Calculated properties

## gaseous NiCp(NO), 10 Pa diluted in 100 Pa N2
unimolecular rate theory on ωB97M-V//PBE0-D3(BJ) results
remark: this method missed its lab check on main-group rates; spin-contaminated
lg(k_upper / s⁻¹) at 100 °C, one-step unimolecular decomposition, sum over channels: -12.1
lg(k_upper / s⁻¹) at 200 °C, one-step unimolecular decomposition, sum over channels: -5.5
lg(k_upper / s⁻¹) at 300 °C, one-step unimolecular decomposition, sum over channels: -1.3
lg(k_upper / s⁻¹) at 400 °C, one-step unimolecular decomposition, sum over channels: 1.3
T(k_tot,upper = 0.01 s⁻¹) for one-step unimolecular decomposition: 280 °C

## gaseous Mo(CH2CHCH2)Cp(CO)2, 10 Pa in 100 Pa of N2
unimolecular rate theory on CCSD(T)//PBE0-D3(BJ) results
remark: the same calculation in ωB97M-V missed its lab check on main-group rates; a ground state's spin is unsure
lg(k_upper / s⁻¹) at 100 °C, one-step unimolecular decomposition, sum over channels: -9.3
lg(k_upper / s⁻¹) at 200 °C, one-step unimolecular decomposition, sum over channels: -3.4
lg(k_upper / s⁻¹) at 300 °C, one-step unimolecular decomposition, sum over channels: 0.4
lg(k_upper / s⁻¹) at 400 °C, one-step unimolecular decomposition, sum over channels: 3.1
T(k_tot,upper = 0.01 s⁻¹) for one-step unimolecular decomposition: 230 °C

## gaseous MoCl3, 10 Pa diluted in 100 Pa N2
unimolecular rate theory on CCSD(T)//PBE0-D3(BJ) results
remark: the same calculation in ωB97M-V missed its lab check on main-group rates
lg(k_upper / s⁻¹) at 100 °C, one-step unimolecular decomposition, sum over channels: -38.5
lg(k_upper / s⁻¹) at 200 °C, one-step unimolecular decomposition, sum over channels: -27.7
lg(k_upper / s⁻¹) at 300 °C, one-step unimolecular decomposition, sum over channels: -20.7
lg(k_upper / s⁻¹) at 400 °C, one-step unimolecular decomposition, sum over channels: -15.9

## gaseous cyclo[C(CCH2)CHCHCHCH], 10 Pa diluted in 100 Pa N2
unimolecular rate theory on PBE0-D3(BJ) results
remark: the same calculation in ωB97M-V missed its lab check on main-group rates; faster routes may be missing
lg(k_upper / s⁻¹) at 100 °C, one-step unimolecular decomposition, sum over channels: -30.5
lg(k_upper / s⁻¹) at 200 °C, one-step unimolecular decomposition, sum over channels: -20.4
lg(k_upper / s⁻¹) at 300 °C, one-step unimolecular decomposition, sum over channels: -13.9
lg(k_upper / s⁻¹) at 400 °C, one-step unimolecular decomposition, sum over channels: -9.2
T(k_tot,upper = 0.01 s⁻¹) for one-step unimolecular decomposition: 650 °C

## gaseous CH3NHCH2CH2N(CH3)CH3, 10 Pa diluted in 100 Pa N2
unimolecular rate theory on ωB97M-V//PBE0-D3(BJ) results
remark: this method missed its lab check on main-group rates
lg(k_upper / s⁻¹) at 100 °C, one-step unimolecular decomposition, sum over channels: -20.9
lg(k_upper / s⁻¹) at 200 °C, one-step unimolecular decomposition, sum over channels: -12.1
lg(k_upper / s⁻¹) at 300 °C, one-step unimolecular decomposition, sum over channels: -6.3
lg(k_upper / s⁻¹) at 400 °C, one-step unimolecular decomposition, sum over channels: -2.3
T(k_tot,upper = 0.01 s⁻¹) for one-step unimolecular decomposition: 410 °C

## gaseous CH3, 10 Pa diluted in 100 Pa N2
unimolecular rate theory on ωB97M(2)//PBE0-D3(BJ) results
remark: the same calculation in ωB97M-V missed its lab check on main-group rates
lg(k_upper / s⁻¹) at 100 °C, one-step unimolecular decomposition, sum over channels: -52.4
lg(k_upper / s⁻¹) at 200 °C, one-step unimolecular decomposition, sum over channels: -39.0
lg(k_upper / s⁻¹) at 300 °C, one-step unimolecular decomposition, sum over channels: -30.3
lg(k_upper / s⁻¹) at 400 °C, one-step unimolecular decomposition, sum over channels: -24.1

## gaseous CH3CN, 10 Pa in 100 Pa of N2
unimolecular rate theory on ωB97M-V//PBE0-D3(BJ) results
remark: this method missed its lab check on main-group rates; faster routes may be missing
lg(k_upper / s⁻¹) at 100 °C, one-step unimolecular decomposition, sum over channels: -40.4
lg(k_upper / s⁻¹) at 200 °C, one-step unimolecular decomposition, sum over channels: -28.7
lg(k_upper / s⁻¹) at 300 °C, one-step unimolecular decomposition, sum over channels: -21.2
lg(k_upper / s⁻¹) at 400 °C, one-step unimolecular decomposition, sum over channels: -16.0

## gaseous Al(CH3)2I, 10 Pa diluted in 100 Pa N2
unimolecular rate theory on ωB97M-V//PBE0-D3(BJ) results
remark: this method missed its lab check on main-group rates
lg(k_upper / s⁻¹) at 100 °C, one-step unimolecular decomposition, sum over channels: -30.8
lg(k_upper / s⁻¹) at 200 °C, one-step unimolecular decomposition, sum over channels: -20.5
lg(k_upper / s⁻¹) at 300 °C, one-step unimolecular decomposition, sum over channels: -13.7
lg(k_upper / s⁻¹) at 400 °C, one-step unimolecular decomposition, sum over channels: -9.0
T(k_tot,upper = 0.01 s⁻¹) for one-step unimolecular decomposition: 640 °C

## gaseous Hf(N(CH3)2)3Cp, 10 Pa diluted in 100 Pa N2
unimolecular rate theory on ωB97M-V//PBE0-D3(BJ) results
remark: this method missed its lab check on main-group rates
lg(k_upper / s⁻¹) at 100 °C, one-step unimolecular decomposition, sum over channels: -11.7
lg(k_upper / s⁻¹) at 200 °C, one-step unimolecular decomposition, sum over channels: -5.3
lg(k_upper / s⁻¹) at 300 °C, one-step unimolecular decomposition, sum over channels: -1.1
lg(k_upper / s⁻¹) at 400 °C, one-step unimolecular decomposition, sum over channels: 1.3
T(k_tot,upper = 0.01 s⁻¹) for one-step unimolecular decomposition: 275 °C

## gaseous NiF2, 10 Pa diluted in 100 Pa N2
unimolecular rate theory on CCSD(T)//PBE0-D3(BJ) results
remark: the same calculation in ωB97M-V missed its lab check on main-group rates; the program warned about an electronic state; a large T1 diagnostic
lg(k_upper / s⁻¹) at 100 °C, one-step unimolecular decomposition, sum over channels: -58.4
lg(k_upper / s⁻¹) at 200 °C, one-step unimolecular decomposition, sum over channels: -43.7
lg(k_upper / s⁻¹) at 300 °C, one-step unimolecular decomposition, sum over channels: -34.2
lg(k_upper / s⁻¹) at 400 °C, one-step unimolecular decomposition, sum over channels: -27.6

## gaseous WF3, 10 Pa diluted in 100 Pa N2
unimolecular rate theory on ωB97M(2)//PBE0-D3(BJ) results
remark: the same calculation in ωB97M-V missed its lab check on main-group rates; spin-orbit coupling is treated only roughly; a ground state's spin is unsure
lg(k_upper / s⁻¹) at 100 °C, one-step unimolecular decomposition, sum over channels: -57.5
lg(k_upper / s⁻¹) at 200 °C, one-step unimolecular decomposition, sum over channels: -42.6
lg(k_upper / s⁻¹) at 300 °C, one-step unimolecular decomposition, sum over channels: -33.0
lg(k_upper / s⁻¹) at 400 °C, one-step unimolecular decomposition, sum over channels: -26.2

## gaseous Ru(CH3)Cp(CO)2, 10 Pa diluted in 100 Pa N2
unimolecular rate theory on PBE0-D3(BJ) results
remark: the same calculation in ωB97M-V missed its lab check on main-group rates
lg(k_upper / s⁻¹) at 100 °C, one-step unimolecular decomposition, sum over channels: -12.3
lg(k_upper / s⁻¹) at 200 °C, one-step unimolecular decomposition, sum over channels: -5.7
lg(k_upper / s⁻¹) at 300 °C, one-step unimolecular decomposition, sum over channels: -1.4
lg(k_upper / s⁻¹) at 400 °C, one-step unimolecular decomposition, sum over channels: 1.6
T(k_tot,upper = 0.01 s⁻¹) for one-step unimolecular decomposition: 285 °C

## gaseous Si(CH3)3(OC(CH3)(CHC(CH3)(O))), 10 Pa in 100 Pa of N2
unimolecular rate theory on CCSD(T)//PBE0-D3(BJ) results
remark: the same calculation in ωB97M-V missed its lab check on main-group rates; faster routes may be missing
lg(k_upper / s⁻¹) at 100 °C, one-step unimolecular decomposition, sum over channels: -29.4
lg(k_upper / s⁻¹) at 200 °C, one-step unimolecular decomposition, sum over channels: -19.4
lg(k_upper / s⁻¹) at 300 °C, one-step unimolecular decomposition, sum over channels: -12.7
lg(k_upper / s⁻¹) at 400 °C, one-step unimolecular decomposition, sum over channels: -7.9
T(k_tot,upper = 0.01 s⁻¹) for one-step unimolecular decomposition: 590 °C

## gaseous RhCl(CO)2, 10 Pa diluted in 100 Pa N2
unimolecular rate theory on PBE0-D3(BJ) results
remark: the same calculation in ωB97M-V missed its lab check on main-group rates; faster routes may be missing
lg(k_upper / s⁻¹) at 100 °C, one-step unimolecular decomposition, sum over channels: -11.9
lg(k_upper / s⁻¹) at 200 °C, one-step unimolecular decomposition, sum over channels: -5.4
lg(k_upper / s⁻¹) at 300 °C, one-step unimolecular decomposition, sum over channels: -1.2
lg(k_upper / s⁻¹) at 400 °C, one-step unimolecular decomposition, sum over channels: 1.7
T(k_tot,upper = 0.01 s⁻¹) for one-step unimolecular decomposition: 280 °C

## gaseous Ni(CH2CHCH2)Cp, 10 Pa diluted in 100 Pa N2
unimolecular rate theory on ωB97M(2)//PBE0-D3(BJ) results
remark: the same calculation in ωB97M-V missed its lab check on main-group rates; the fastest channel needs a change of spin, so may be far slower
lg(k_upper / s⁻¹) at 100 °C, one-step unimolecular decomposition, sum over channels: -34.5
lg(k_upper / s⁻¹) at 200 °C, one-step unimolecular decomposition, sum over channels: -23.1
lg(k_upper / s⁻¹) at 300 °C, one-step unimolecular decomposition, sum over channels: -15.6
lg(k_upper / s⁻¹) at 400 °C, one-step unimolecular decomposition, sum over channels: -10.4
T(k_tot,upper = 0.01 s⁻¹) for one-step unimolecular decomposition: 660 °C

## gaseous SiF2I2, 10 Pa diluted in 100 Pa N2
unimolecular rate theory on ωB97M(2)//PBE0-D3(BJ) results
remark: the same calculation in ωB97M-V missed its lab check on main-group rates
lg(k_upper / s⁻¹) at 100 °C, one-step unimolecular decomposition, sum over channels: -27.2
lg(k_upper / s⁻¹) at 200 °C, one-step unimolecular decomposition, sum over channels: -18.5
lg(k_upper / s⁻¹) at 300 °C, one-step unimolecular decomposition, sum over channels: -12.9
lg(k_upper / s⁻¹) at 400 °C, one-step unimolecular decomposition, sum over channels: -9.1
T(k_tot,upper = 0.01 s⁻¹) for one-step unimolecular decomposition: 745 °C

## gaseous OCHCHCO, 10 Pa in 100 Pa of N2
unimolecular rate theory on ωB97M(2)//PBE0-D3(BJ) results
remark: the same calculation in ωB97M-V missed its lab check on main-group rates; faster routes may be missing; the fastest channel needs a change of spin, so may be far slower; a species has a lower, rearranged form
lg(k_upper / s⁻¹) at 100 °C, one-step unimolecular decomposition, sum over channels: -27.2
lg(k_upper / s⁻¹) at 200 °C, one-step unimolecular decomposition, sum over channels: -18.2
lg(k_upper / s⁻¹) at 300 °C, one-step unimolecular decomposition, sum over channels: -12.4
lg(k_upper / s⁻¹) at 400 °C, one-step unimolecular decomposition, sum over channels: -8.4
T(k_tot,upper = 0.01 s⁻¹) for one-step unimolecular decomposition: 680 °C

## gaseous RuCl2(CO)3, 10 Pa diluted in 100 Pa N2
unimolecular rate theory on ωB97M-V//PBE0-D3(BJ) results
remark: this method missed its lab check on main-group rates; faster routes may be missing
lg(k_upper / s⁻¹) at 100 °C, one-step unimolecular decomposition, sum over channels: 6.9
lg(k_upper / s⁻¹) at 200 °C, one-step unimolecular decomposition, sum over channels: 6.9
lg(k_upper / s⁻¹) at 300 °C, one-step unimolecular decomposition, sum over channels: 6.8
lg(k_upper / s⁻¹) at 400 °C, one-step unimolecular decomposition, sum over channels: 6.8

## gaseous CH3NH2, 10 Pa in 100 Pa of N2
unimolecular rate theory on PBE0-D3(BJ) results
remark: the same calculation in ωB97M-V missed its lab check on main-group rates
lg(k_upper / s⁻¹) at 100 °C, one-step unimolecular decomposition, sum over channels: -32.4
lg(k_upper / s⁻¹) at 200 °C, one-step unimolecular decomposition, sum over channels: -22.4
lg(k_upper / s⁻¹) at 300 °C, one-step unimolecular decomposition, sum over channels: -16.0
lg(k_upper / s⁻¹) at 400 °C, one-step unimolecular decomposition, sum over channels: -11.5

## gaseous SiCl2I2, 10 Pa diluted in 100 Pa N2
unimolecular rate theory on ωB97M-V//PBE0-D3(BJ) results
remark: this method missed its lab check on main-group rates
lg(k_upper / s⁻¹) at 100 °C, one-step unimolecular decomposition, sum over channels: -23.1
lg(k_upper / s⁻¹) at 200 °C, one-step unimolecular decomposition, sum over channels: -15.2
lg(k_upper / s⁻¹) at 300 °C, one-step unimolecular decomposition, sum over channels: -10.3
lg(k_upper / s⁻¹) at 400 °C, one-step unimolecular decomposition, sum over channels: -6.9
T(k_tot,upper = 0.01 s⁻¹) for one-step unimolecular decomposition: 640 °C

## gaseous MoOF4, 10 Pa diluted in 100 Pa N2
unimolecular rate theory on CCSD(T)//PBE0-D3(BJ) results
remark: the same calculation in ωB97M-V missed its lab check on main-group rates
lg(k_upper / s⁻¹) at 100 °C, one-step unimolecular decomposition, sum over channels: -40.1
lg(k_upper / s⁻¹) at 200 °C, one-step unimolecular decomposition, sum over channels: -27.8
lg(k_upper / s⁻¹) at 300 °C, one-step unimolecular decomposition, sum over channels: -19.9
lg(k_upper / s⁻¹) at 400 °C, one-step unimolecular decomposition, sum over channels: -14.6

## gaseous cyclo[CH(CH2CH3)CH2CH2CH2CH2CH2], 10 Pa diluted in 100 Pa N2
unimolecular rate theory on CCSD(T)//PBE0-D3(BJ) results
remark: the same calculation in ωB97M-V missed its lab check on main-group rates; faster routes may be missing
lg(k_upper / s⁻¹) at 100 °C, one-step unimolecular decomposition, sum over channels: -30.5
lg(k_upper / s⁻¹) at 200 °C, one-step unimolecular decomposition, sum over channels: -19.7
lg(k_upper / s⁻¹) at 300 °C, one-step unimolecular decomposition, sum over channels: -12.6
lg(k_upper / s⁻¹) at 400 °C, one-step unimolecular decomposition, sum over channels: -7.7
T(k_tot,upper = 0.01 s⁻¹) for one-step unimolecular decomposition: 570 °C

## gaseous MoOI3, 10 Pa diluted in 100 Pa N2
unimolecular rate theory on r2SCAN-D4//PBE0-D3(BJ) results
remark: the same calculation in ωB97M-V missed its lab check on main-group rates
lg(k_upper / s⁻¹) at 100 °C, one-step unimolecular decomposition, sum over channels: -15.8
lg(k_upper / s⁻¹) at 200 °C, one-step unimolecular decomposition, sum over channels: -9.6
lg(k_upper / s⁻¹) at 300 °C, one-step unimolecular decomposition, sum over channels: -5.7
lg(k_upper / s⁻¹) at 400 °C, one-step unimolecular decomposition, sum over channels: -3.1
T(k_tot,upper = 0.01 s⁻¹) for one-step unimolecular decomposition: 455 °C

## gaseous Al(MeCp)I2, 10 Pa diluted in 100 Pa N2
unimolecular rate theory on ωB97M-V//PBE0-D3(BJ) results
remark: this method missed its lab check on main-group rates
lg(k_upper / s⁻¹) at 100 °C, one-step unimolecular decomposition, sum over channels: -18.3
lg(k_upper / s⁻¹) at 200 °C, one-step unimolecular decomposition, sum over channels: -11.7
lg(k_upper / s⁻¹) at 300 °C, one-step unimolecular decomposition, sum over channels: -7.4
lg(k_upper / s⁻¹) at 400 °C, one-step unimolecular decomposition, sum over channels: -4.4
T(k_tot,upper = 0.01 s⁻¹) for one-step unimolecular decomposition: 495 °C